DFT results

compound; system; theory; remark; result
adlayer of ScCp on Sc/Si-terminated ScSi(010) (axes c < a < b); 1.6 nm² cell; r2SCAN+rVV10//rev-vdW-DF2; "not checked against measurements; lies above a mixture of thinner and denser layers in rev-vdW-DF2"; E_f per adsorbate at 1.9 nm⁻² (average, referenced to Sc(s), CH4(g) and H2(g)) 4.53 eV
an adlayer of CHC on Ru(0001); 1.02 nm² cell; optB88-vdW//rev-vdW-DF2; "at best metastable in rev-vdW-DF2; a forced packing, past saturation"; average formation energy per adsorbate with respect to CH4 and H2 gases, 10.8 adsorbates/nm² 3.50 eV
CH3O-covered Ni(111); 0.85 nm² cell; optB88-vdW//rev-vdW-DF2; not checked against measurements; "adlayer formation energy per adsorbate at 1.2 nm⁻², from CH4(g), H2O(g) and H2(g) 0.45 eV; adlayer formation energy per adsorbate at 2.4 nm⁻², from CH4(g), H2O(g) and H2(g) 0.48 eV; adlayer formation energy per adsorbate at 4.7 nm⁻², from CH4(g), H2O(g) and H2(g) 0.53 eV; adlayer formation energy per adsorbate at 5.9 nm⁻², from CH4(g), H2O(g) and H2(g) 0.65 eV; adlayer formation energy per adsorbate at 7.1 nm⁻², from CH4(g), H2O(g) and H2(g) 0.73 eV; adlayer formation energy per adsorbate at 8.3 nm⁻², from CH4(g), H2O(g) and H2(g) 0.78 eV"
Br adlayer on the Si-terminated TaSi2(10-12) surface; 1.53 nm² cell; r2SCAN+rVV10//rev-vdW-DF2; "not checked against measurements; the surface itself rearranges; may be far too high, as forms that rebuild the surface were set aside"; "adlayer formation energy per adsorbate at 9.8/nm², with gas-phase Br2 as the reference state -1.57 eV; adlayer formation energy per adsorbate at 10.5/nm², with gas-phase Br2 as the reference state -1.48 eV"
CH3O on NiSi(111) with mixed Ni/Si termination; 1.16 nm² cell; r2SCAN+rVV10//rev-vdW-DF2; "not checked against measurements; the surface itself rearranges"; adlayer formation energy per adsorbate at 8.6 nm⁻², from CH4(g), H2O(g) and H2(g) 0.15 eV
Si-terminated Mo5Si3(110) with an adlayer of (CH3)3CN; 1.01 nm² cell; rev-vdW-DF2; "not checked against measurements; the surface itself rearranges; a forced packing, past saturation"; adlayer formation energy per adsorbate at 5.0 nm⁻², from CH4(g), NH3(g) and H2(g) 3.07 eV
CH3O on CoSi(100) with mixed Co/Si termination; 1.17 nm² cell; RPBE//rev-vdW-DF2; "not checked against measurements; the surface itself rearranges; lies above a mixture of thinner and denser layers in rev-vdW-DF2"; adlayer formation energy per adsorbate at 7.7 nm⁻², from CH4(g), H2O(g) and H2(g) 1.29 eV
an adlayer of MeCp on Pt(111); 1.69 nm² cell; optB88-vdW//rev-vdW-DF2; not checked against measurements; "average formation energy per adsorbate with respect to CH4 and H2 gases, 0.6 adsorbates/nm² 4.38 eV; average formation energy per adsorbate with respect to CH4 and H2 gases, 1.2 adsorbates/nm² 4.54 eV; average formation energy per adsorbate with respect to CH4 and H2 gases, 1.8 adsorbates/nm² 4.58 eV; average formation energy per adsorbate with respect to CH4 and H2 gases, 2.4 adsorbates/nm² 4.69 eV; average formation energy per adsorbate with respect to CH4 and H2 gases, 3.0 adsorbates/nm² 5.19 eV; average formation energy per adsorbate with respect to CH4 and H2 gases, 4.1 adsorbates/nm² 5.77 eV"
Br adlayer on the Al-terminated Al3Ta(110) surface; 1.4 nm² cell; r2SCAN+rVV10//rev-vdW-DF2; "not checked against measurements; the surface itself rearranges; at best metastable in rev-vdW-DF2; may be far too high, as forms that rebuild the surface were set aside"; adlayer formation energy per adsorbate at 9.3/nm², with gas-phase Br2 as the reference state -1.84 eV
N adlayer on the Al-terminated NiAl(100) surface; 1.0 nm² cell; optB88-vdW//rev-vdW-DF2; "not checked against measurements; lies above a mixture of thinner and denser layers in rev-vdW-DF2"; "adlayer formation energy per adsorbate at 6.0/nm², with gas-phase N2 as the reference state -1.53 eV; adlayer formation energy per adsorbate at 8.0/nm², with gas-phase N2 as the reference state -1.55 eV; adlayer formation energy per adsorbate at 10.0/nm², with gas-phase N2 as the reference state -1.51 eV"
an adlayer of SiF on Si-terminated Mo3Si(110); 1.35 nm² cell; optB88-vdW//rev-vdW-DF2; not checked against measurements; "adlayer formation energy per adsorbate at 0.7 nm⁻², from HF(g), SiH4(g) and H2(g) -1.63 eV; adlayer formation energy per adsorbate at 3.0 nm⁻², from HF(g), SiH4(g) and H2(g) -1.71 eV; adlayer formation energy per adsorbate at 5.9 nm⁻², from HF(g), SiH4(g) and H2(g) -1.59 eV; adlayer formation energy per adsorbate at 8.9 nm⁻², from HF(g), SiH4(g) and H2(g) -1.49 eV; adlayer formation energy per adsorbate at 11.8 nm⁻², from HF(g), SiH4(g) and H2(g) -1.32 eV"
θ-CuAl2(001) slab with Al termination and a CH3C adsorbate layer; 1.46 nm² cell; optB88-vdW//rev-vdW-DF2; "not checked against measurements; the surface itself rearranges"; "average formation energy per adsorbate with respect to CH4 and H2 gases, 5.5 adsorbates/nm² 1.26 eV; average formation energy per adsorbate with respect to CH4 and H2 gases, 6.8 adsorbates/nm² 1.54 eV; average formation energy per adsorbate with respect to CH4 and H2 gases, 8.2 adsorbates/nm² 1.71 eV; average formation energy per adsorbate with respect to CH4 and H2 gases, 8.9 adsorbates/nm² 1.92 eV; average formation energy per adsorbate with respect to CH4 and H2 gases, 9.6 adsorbates/nm² 2.09 eV; average formation energy per adsorbate with respect to CH4 and H2 gases, 10.9 adsorbates/nm² 2.37 eV"
Si-terminated NbSi2(10-12) with an adlayer of OH; 1.53 nm² cell; RPBE//rev-vdW-DF2; "not checked against measurements; the surface itself rearranges; at best metastable in rev-vdW-DF2; may be far too high, as forms that rebuild the surface were set aside"; average formation energy per adsorbate with respect to H2O and H2 gases, 19.6 adsorbates/nm² -0.34 eV
adlayer of Me-amd on Ni-terminated δ-Ni2Si(100) (axes b < a < c); 1.05 nm² cell, Me-amd: N,N'-dimethylacetamidinate; rev-vdW-DF2; "not checked against measurements; the surface itself rearranges; a forced packing, past saturation"; adlayer formation energy per adsorbate at 4.8 nm⁻², from CH4(g), NH3(g) and H2(g) 4.30 eV
layer of N adatoms on Si-terminated PtSi (011) (axes b < a < c); 1.58 nm² cell; r2SCAN+rVV10//rev-vdW-DF2; "not checked against measurements; the surface itself rearranges; at best metastable in rev-vdW-DF2; may be far too high, as forms that rebuild the surface were set aside"; "adlayer formation energy per adsorbate at 5.7/nm², with gas-phase N2 as the reference state 0.34 eV; adlayer formation energy per adsorbate at 8.2/nm², with gas-phase N2 as the reference state 0.32 eV"
an adlayer of Me-amd on Al/Co-terminated CoAl(110); 1.6 nm² cell, Me-amd: N,N'-dimethylacetamidinate; optB88-vdW//rev-vdW-DF2; not checked against measurements; "adlayer formation energy per adsorbate at 0.6 nm⁻², from CH4(g), NH3(g) and H2(g) 2.71 eV; adlayer formation energy per adsorbate at 1.9 nm⁻², from CH4(g), NH3(g) and H2(g) 2.71 eV; adlayer formation energy per adsorbate at 2.5 nm⁻², from CH4(g), NH3(g) and H2(g) 2.76 eV; adlayer formation energy per adsorbate at 3.1 nm⁻², from CH4(g), NH3(g) and H2(g) 2.89 eV; adlayer formation energy per adsorbate at 3.8 nm⁻², from CH4(g), NH3(g) and H2(g) 3.15 eV"
SiF on CoSi2(110) with mixed Co/Si termination; 1.21 nm² cell; RPBE//rev-vdW-DF2; "not checked against measurements; at best metastable in rev-vdW-DF2"; adlayer formation energy per adsorbate at 12.4 nm⁻², from HF(g), SiH4(g) and H2(g) -0.94 eV
Al-terminated Al3Ti(110) with an adlayer of N(CH3)2; 1.4 nm² cell; optB88-vdW//rev-vdW-DF2; "not checked against measurements; lies above a mixture of thinner and denser layers in rev-vdW-DF2"; adlayer formation energy per adsorbate at 5.0 nm⁻², from CH4(g), NH3(g) and H2(g) 1.09 eV
adlayer of atomic Ru on Ru/Si-terminated CsCl-type RuSi(110); 0.97 nm² cell; optB88-vdW//rev-vdW-DF2; "not checked against measurements; the surface itself rearranges; lies above a mixture of thinner and denser layers in rev-vdW-DF2"; mean formation energy per adsorbate under Ru-rich conditions (μ_Ru of the bulk solid) at 12.3 nm⁻² 0.85 eV
an adlayer of atomic H on Si-terminated C49-TiSi2(021) (axes a < c < b); 1.36 nm² cell; rev-vdW-DF2; not checked against measurements; "adlayer formation energy per adsorbate at 0.7/nm², with gas-phase H2 as the reference state -0.41 eV; adlayer formation energy per adsorbate at 2.2/nm², with gas-phase H2 as the reference state -0.39 eV; adlayer formation energy per adsorbate at 3.7/nm², with gas-phase H2 as the reference state -0.36 eV; adlayer formation energy per adsorbate at 11.1/nm², with gas-phase H2 as the reference state -0.22 eV; adlayer formation energy per adsorbate at 13.3/nm², with gas-phase H2 as the reference state -0.21 eV; adlayer formation energy per adsorbate at 14.7/nm², with gas-phase H2 as the reference state -0.20 eV"
BH-covered Rh(211); 1.07 nm² cell; rev-vdW-DF2; lies above a mixture of thinner and denser layers in rev-vdW-DF2; average formation energy per adsorbate with respect to BH3 and H2 gases, 15.0 adsorbates/nm² -1.89 eV
Ni adlayer on the Si-terminated NiSi2(111) surface; 1.15 nm² cell; r2SCAN+rVV10//rev-vdW-DF2; not checked against measurements; "mean formation energy per adsorbate under Ni-rich conditions (μ_Ni of the bulk solid) at 0.9 nm⁻² -0.28 eV; mean formation energy per adsorbate under Ni-rich conditions (μ_Ni of the bulk solid) at 2.6 nm⁻² -0.32 eV"
NH on Al3Sc(111) with mixed Al/Sc termination; 1.16 nm² cell; r2SCAN+rVV10//rev-vdW-DF2; "not checked against measurements; lies above a mixture of thinner and denser layers in rev-vdW-DF2"; "average formation energy per adsorbate with respect to NH3 and H2 gases, 8.6 adsorbates/nm² -1.24 eV; average formation energy per adsorbate with respect to NH3 and H2 gases, 12.1 adsorbates/nm² -1.15 eV"
an adlayer of atomic I on Si-terminated ZrSi2(021) (axes c < a < b); 0.92 nm² cell; r2SCAN+rVV10//rev-vdW-DF2; not checked against measurements; "adlayer formation energy per adsorbate at 1.1/nm², with gas-phase I2 as the reference state -2.06 eV; adlayer formation energy per adsorbate at 2.2/nm², with gas-phase I2 as the reference state -2.02 eV; adlayer formation energy per adsorbate at 3.3/nm², with gas-phase I2 as the reference state -1.90 eV; adlayer formation energy per adsorbate at 4.4/nm², with gas-phase I2 as the reference state -1.77 eV; adlayer formation energy per adsorbate at 5.5/nm², with gas-phase I2 as the reference state -1.69 eV; adlayer formation energy per adsorbate at 6.6/nm², with gas-phase I2 as the reference state -1.59 eV"